crystal & case & functional & remark & result \\
\hline
W(CH$_2$)(CH$_3$)$_5$ + CH$_4$ abstraction channel of the gas-phase W(CH$_3$)$_6$ + CH$_3$ reaction & - & r2SCAN-D4//ωB97X-D3(BJ) & the same calculation in ωB97M-V missed its lab check on activation energies & activation enthalpy at 298 K relative to the separated reactants on the doublet surface 14.9 kJ mol⁻¹ \\
gas-phase ligand exchange SiH$_2$(CH$_3$)$_2$ + SiH$_4$ → 2 SiH$_3$CH$_3$ & - & ωB97M-V//ωB97X-D3(BJ) & not checked against measurements & enthalpic barrier at 298 K from infinitely separated reactants along the singlet reaction path 288.3 kJ mol⁻¹ \\
SnCl + CH$_3$Cl abstraction channel of the gas-phase SnCl$_2$ + CH$_3$ reaction & - & ωB97M-V//ωB97X-D3(BJ) & this method missed its lab check on activation energies & activation enthalpy at 298 K relative to the separated reactants on the doublet surface 76.3 kJ mol⁻¹ \\
reaction of Ta(NH$_2$)$_2$F$_3$ with NH$_3$ to form Ta(NH$_2$)$_3$F$_2$ and HF in the gas phase & - & r2SCAN-D4//ωB97X-D3(BJ) & the same calculation in ωB97M-V missed its lab check on activation energies; the saddle lies below the separated products & enthalpic barrier at 298 K from infinitely separated reactants along the singlet reaction path 53.4 kJ mol⁻¹ \\
O-transfer channel of the gas-phase Mo(CH$_2$CHCHCH$_2$)$_2$ + N$_2$O reaction leading to MoO(CH$_2$CHCHCH$_2$)$_2$ + N$_2$ & - & PW6B95-D3(BJ)//ωB97X-D3(BJ) & the same calculation in ωB97M-V missed its lab check on activation energies; a far lower saddle may exist & ΔH‡(298 K) relative to separated reactants on the triplet surface -39.9 kJ mol⁻¹ \\
reaction of InCl$_3$ with CH$_3$SH to form In(CH$_3$S)Cl$_2$ and HCl in the gas phase & - & PW6B95-D3(BJ)//ωB97X-D3(BJ) & the same calculation in ωB97M-V missed its lab check on activation energies; the saddle lies below the separated products & enthalpic barrier at 298 K from infinitely separated reactants along the singlet reaction path -7.6 kJ mol⁻¹ \\
gas-phase protonolysis CpNi(NO) + HCOOH → Ni(HCOO)(NO) + CpH & - & PBE0-D3(BJ)//ωB97X-D3(BJ) & the same calculation in ωB97M-V missed its lab check on activation energies; spin-contaminated; part of the path wasn't followed, so the barrier may be higher & enthalpic barrier at 298 K from infinitely separated reactants along the singlet reaction path 68.4 kJ mol⁻¹ \\
gas-phase protolysis Rh(MeCp)(chd) + CH$_3$SH → Rh(CH$_3$S)(chd) + MeCpH & MeCpH: 1-methylcyclopentadiene, chd: 1,3-cyclohexadiene & ωB97M-V//ωB97X-D3(BJ) & this method missed its lab check on activation energies; the saddle lies below the separated products; part of the path wasn't followed, so the barrier may be higher & enthalpic barrier at 298 K from infinitely separated reactants along the singlet reaction path 92.1 kJ mol⁻¹ \\
reaction of SiH$_2$I$_2$ with HN(CH$_3$)$_2$ to form SiHI$_2$N(CH$_3$)$_2$ and H$_2$ in the gas phase & - & ωB97M-V//ωB97X-D3(BJ) & this method missed its lab check on activation energies & enthalpic barrier at 298 K from infinitely separated reactants along the singlet reaction path 111.4 kJ mol⁻¹ \\
exchange reaction TaHI$_4$(g) + SiH$_4$(g) → TaH$_2$I$_3$(g) + SiH$_3$I(g) & - & PBE0-D3(BJ)//ωB97X-D3(BJ) & not checked against measurements & enthalpic barrier at 298 K from infinitely separated reactants along the singlet reaction path 68.7 kJ mol⁻¹ \\
reaction of RhCl(CO)$_2$ with CH$_3$CH$_2$OH to form Rh(CH$_3$CH$_2$O)(CO)$_2$ and HCl in the gas phase & - & r2SCAN-D4//ωB97X-D3(BJ) & the same calculation in ωB97M-V missed its lab check on activation energies; the saddle lies below the separated products & enthalpic barrier at 298 K from infinitely separated reactants along the singlet reaction path 13.5 kJ mol⁻¹ \\
the gas-phase oxidative addition RhCl3 + PH3 → RhH(PH2)Cl3 & - & r2SCAN-D4//ωB97X-D3(BJ) & the same calculation in ωB97M-V missed its lab check on activation energies; the saddle lies below the product; a ground state's spin is unsure; spin-contaminated; a lower saddle may exist & enthalpic barrier at 298 K from infinitely separated reactants along the singlet reaction path -60.5 kJ mol⁻¹ \\
O-transfer channel of the gas-phase MoBr$_4$ + N$_2$O reaction leading to MoOBr$_4$ + N$_2$ & - & PBE0-D3(BJ)//ωB97X-D3(BJ) & the same calculation in ωB97M-V missed its lab check on activation energies; spin-contaminated; a far lower saddle may exist & enthalpic barrier at 298 K from infinitely separated reactants along the singlet reaction path 140.6 kJ mol⁻¹ \\
the gas-phase protolysis Ga(CH3)3 + CH3C(O)OH → Ga(CH3C(O)O)(CH3)2 + CH4 & - & ωB97M-V//ωB97X-D3(BJ) & this method missed its lab check on activation energies & enthalpic barrier at 298 K from infinitely separated reactants along the singlet reaction path -30.6 kJ mol⁻¹ \\
reaction of Mo(CH$_2$CHCH$_2$)$_4$ with CH$_3$OH to form Mo(CH$_2$CHCH$_2$)$_3$(CH$_3$O) and CH$_3$CHCH$_2$ in the gas phase & - & PBE0-D3(BJ)//ωB97X-D3(BJ) & the same calculation in ωB97M-V missed its lab check on activation energies & enthalpic barrier at 298 K from infinitely separated reactants along the singlet reaction path 61.2 kJ mol⁻¹ \\
isolated-molecule (gas-phase) reaction V(N(CH$_3$)$_2$)4 + HCOOH → V(N(CH$_3$)$_2$)3(HCOO) + HN(CH$_3$)$_2$ & - & PBE0-D3(BJ)//ωB97X-D3(BJ) & the same calculation in ωB97M-V missed its lab check on activation energies & activation enthalpy at 298 K relative to the separated reactants on the doublet surface -34.7 kJ mol⁻¹ \\
the gas-phase protolysis RhCl3 + H2O2 → Rh(OOH)Cl2 + HCl & - & PW6B95-D3(BJ)//ωB97X-D3(BJ) & the same calculation in ωB97M-V missed its lab check on activation energies; the saddle lies below the separated products; a ground state's spin is unsure & enthalpic barrier at 298 K from infinitely separated reactants along the singlet reaction path -32.7 kJ mol⁻¹ \\
the gas-phase protolysis BCl(OCH3)2 + CH3OH → B(OCH3)3 + HCl & - & CCSD(T)//ωB97X-D3(BJ) & the same calculation in ωB97M-V missed its lab check on activation energies & enthalpic barrier at 298 K from infinitely separated reactants along the singlet reaction path 25.5 kJ mol⁻¹ \\
gas-phase silyl group transfer between HfCl$_4$ and Si$_2$Cl$_6$ producing Hf(SiCl$_3$)Cl$_3$ and SiCl$_4$ & - & ωB97M-V//ωB97X-D3(BJ) & not checked against measurements & enthalpic barrier at 298 K from infinitely separated reactants along the singlet reaction path 176.9 kJ mol⁻¹ \\
reaction of Ta(CH$_3$O)$_5$ with HI to form Ta(CH$_3$O)$_4$I and CH$_3$OH in the gas phase & - & r2SCAN-D4//ωB97X-D3(BJ) & the same calculation in ωB97M-V missed its lab check on activation energies; the saddle lies below the separated products; a lower saddle may exist & enthalpic barrier at 298 K from infinitely separated reactants along the singlet reaction path -26.7 kJ mol⁻¹ \\
reaction of ReF$_6$ with HCOOH to form Re(HCOO)F$_5$ and HF in the gas phase & - & PW6B95-D3(BJ)//ωB97X-D3(BJ) & the same calculation in ωB97M-V missed its lab check on activation energies; strong spin-orbit coupling is left out & activation enthalpy at 298 K relative to the separated reactants on the doublet surface 39.9 kJ mol⁻¹ \\
gas-phase addition Mo((CH3)3CN)2(N(CH3)2)2 + HCl → Mo((CH3)3CNH)((CH3)3CN)(N(CH3)2)2Cl & - & ωB97M-V//ωB97X-D3(BJ) & not checked against measurements & enthalpic barrier at 298 K from infinitely separated reactants along the singlet reaction path -31.8 kJ mol⁻¹ \\
the gas-phase protolysis IrH(PF3)4 + HCl → IrCl(PF3)4 + H2 & - & PBE0-D3(BJ)//ωB97X-D3(BJ) & the same calculation in ωB97M-V missed its lab check on activation energies; a lower saddle may exist & enthalpic barrier at 298 K from infinitely separated reactants along the singlet reaction path 183.2 kJ mol⁻¹ \\
the gas-phase protolysis InHCl2 + H2 → InH2Cl + HCl & - & PBE0-D3(BJ)//ωB97X-D3(BJ) & the same calculation in ωB97M-V missed its lab check on activation energies & enthalpic barrier at 298 K from infinitely separated reactants along the singlet reaction path 111.2 kJ mol⁻¹ \\
the gas-phase protolysis Ir(cod)Cp + HCOOH → Ir(HCOO)(cod) + CpH & cod: 1,5-cyclooctadiene & PW6B95-D3(BJ)//ωB97X-D3(BJ) & the same calculation in ωB97M-V missed its lab check on activation energies; part of the path wasn't followed, so the barrier may be higher & enthalpic barrier at 298 K from infinitely separated reactants along the singlet reaction path 101.9 kJ mol⁻¹ \\
gas-phase protolysis Rh(hfac)(CO)2 + CH3CH(CH3)OH → Rh(CH3CH(CH3)O)(CO)2 + Hhfac & Hhfac: hexafluoroacetylacetone (enol), hfac: hexafluoroacetylacetonate & ωB97M-V//ωB97X-D3(BJ) & this method missed its lab check on activation energies; the saddle lies below the separated products; a lower saddle may exist & enthalpic barrier at 298 K from infinitely separated reactants along the singlet reaction path 130.9 kJ mol⁻¹ \\
reaction of TiCl$_3$F with HCl to form TiCl$_4$ and HF in the gas phase & - & r2SCAN-D4//ωB97X-D3(BJ) & the same calculation in ωB97M-V missed its lab check on activation energies & enthalpic barrier at 298 K from infinitely separated reactants along the singlet reaction path 43.3 kJ mol⁻¹ \\
reaction of Ga(C$_2$H$_5$)$_2$(OH) with H$_2$O to form Ga(C$_2$H$_5$)(OH)$_2$ and C$_2$H$_6$ in the gas phase & - & PW6B95-D3(BJ)//ωB97X-D3(BJ) & the same calculation in ωB97M-V missed its lab check on activation energies & enthalpic barrier at 298 K from infinitely separated reactants along the singlet reaction path 52.9 kJ mol⁻¹ \\
WOF$_3$ + SiCl$_3$F abstraction channel of the gas-phase WOF$_4$ + SiCl$_3$ reaction & - & ωB97M-V//ωB97X-D3(BJ) & this method missed its lab check on activation energies; strong spin-orbit coupling is left out & activation enthalpy at 298 K relative to the separated reactants on the doublet surface 24.2 kJ mol⁻¹ \\
gas-phase silyl group transfer between SnCl$_2$ and Si$_2$Cl$_6$ producing Sn(SiCl$_3$)Cl and SiCl$_4$ & - & ωB97M-V//ωB97X-D3(BJ) & not checked against measurements & enthalpic barrier at 298 K from infinitely separated reactants along the singlet reaction path 120.9 kJ mol⁻¹ \\
the gas-phase oxidative addition RhCl3 + HF → RhHCl3F & - & PW6B95-D3(BJ)//ωB97X-D3(BJ) & the same calculation in ωB97M-V missed its lab check on activation energies; a ground state's spin is unsure; part of the path wasn't followed, so the barrier may be higher & ΔH‡(298 K) relative to separated reactants on the triplet surface 161.5 kJ mol⁻¹ \\
gas-phase reaction CrO$_2$Cl$_2$ + SiH$_3$N(CH$_3$)$_2$ → CrO$_2$(N(CH$_3$)$_2$)Cl + SiH$_3$Cl & - & PBE0-D3(BJ)//ωB97X-D3(BJ) & not checked against measurements & enthalpic barrier at 298 K from infinitely separated reactants along the singlet reaction path 23.3 kJ mol⁻¹ \\